Simulation summary

Within HSE06 on r²SCAN geometries, a Ga atom (bonded to 4 O; 3.72 Å from the defect) at interstitial H (charge -1; as H on metal; nearest metals In at 1.9 Å, In at 2.0 Å, Zn at 2.2 Å, Ga at 3.2 Å and Zn at 3.3 Å) in InGaZnO4 in a low-density amorphous state at 5.53 g/cm³ (remark: such values missed their lab check; a learned potential made the glass; usually not the lowest form at this charge) is found to have a nuclear quadrupole coupling constant C_Q of ⁷¹Ga of -21.6 MHz.